Calculated properties

Q: What does HSE06 on r²SCAN geometries give for an In atom (bonded to 6 O at 2.08 to 2.41 Å) in amorphous In-Ga oxide (In:Ga = 2:1) (defect-free, quenched sample 8) (remark: such values missed their lab check, which had only other elements; a learned potential made the glass)?
A: The ¹¹⁵In NMR quadrupolar coupling parameter C_Q is 325 MHz.